Simulation summary

La-Rh-Pd-Zn compound La₂RhPdZn (space group P2₁/m) by r2SCAN → optical dielectric constant (real part, 633 nm) 1.8, imaginary part of the relative permittivity at 633 nm 17
cobalt gallium titanium oxide (CoGa₂TiO₆) (space group R3) by r2SCAN+U → n(Co 3d) per atom summed over filled states 7.2, occupied Co 3d band center relative to the valence band maximum -2.29 eV, n(Ga 4s) per atom summed over filled states 0.5, occupied Ga 4s band center relative to the valence band maximum -6.47 eV, n(Ga 4p) per atom summed over filled states 0.7, occupied Ga 4p band center relative to the valence band maximum -4.54 eV